Computed values

1. ZrNiPdAl5 (I4mm): DFT-r2SCAN B0 130 GPa
2. Y3RuZn2 (P4/mmm): DFT-r2SCAN (ρλ)_max (worst transport axis) 14.2 ×10⁻¹⁶ Ω m²
3. Na2CeBiS4 (P2/m): DFT-r2SCAN E_above_hull 0.0 meV atom⁻¹, atomization energy per atom 4.02 eV/atom, ρ 4.45 g/cm³, SOC-corrected formation energy -1.441 eV/atom
4. BaCuTeF (P4/nmm): DFT-r2SCAN in-plane electron effective mass m*ab 0.25 mₑ, c-axis electron effective mass 1.4 mₑ